DFT results

* Ti(CH<sub>3</sub>)Cl<sub>3</sub> + Si<sub>2</sub>H<sub>6</sub> → Ti(SiH<sub>3</sub>)(CH<sub>3</sub>)Cl<sub>2</sub> + SiH<sub>3</sub>Cl (silylation, gas phase): PBE0-D3(BJ)//ωB97X-D3(BJ) (remark: not checked against measurements) reaction enthalpy at 298 K 99.2 kJ/mol